{"formula": "hydroxylated m-ZrO2(-111) at a bridging OH coverage of 4.5 nm⁻²", "case": "surface Zr atom (bonded to 6 O, and to O of the adsorbate; 1.5 Å below the adsorbate-free surface's top heavy atom) beside intact adsorbed BuPO3H2, adsorbed at an areal density of 0.75/nm²", "xc": "r2SCAN ΔSCF on r2SCAN+rVV10 geometries", "remark": "its lab check passed, but had no case like this; at best metastable, as a reacted form is lower; less sure for a transition metal in a compound", "Zr 3d5/2 chemical shift referenced to the substrate's own Zr 3d5/2 line [eV]": -0.11, "ΔBE_initial(Zr 3d5/2) vs. substrate peak [eV]": -0.24, "final-state component of the Zr 3d5/2 CLS (referenced to the substrate line) [eV]": 0.13}